Computed values

We ran r2SCAN+rVV10 on the reaction Y-O + NH3 → Y-NH2 + H-O of one molecule with one Y-O bond in Y2O3 in the amorphous state (at one 2.21 Å bond picked as typical, with the attacked Y bonded to 6 O, and the leaving O to 4 Y at angles of 94°, 106° and 132° to the bond, in the product) (remark: a learned potential made the glass; other bonds change too; the attacked bond doesn't fully break) and found that its attacked-Y Bader charge is 2.19 e, its Bader charge on the leaving O atom is -1.40 e, its partial charge (Bader) on the molecule's N is -1.49 e and its Bader charge of the transferred hydrogen is 0.59 e.